Simulation summary

the gas-phase reaction ZnMe(OtBu) → Zn(OtBu) + Me was studied in ωB97M(2)//PBE0-D3(BJ) (remark: the same calculation in ωB97M-V missed its lab check), where its ΔH_diss(298 K) of the bond equals 320.9 kJ/mol.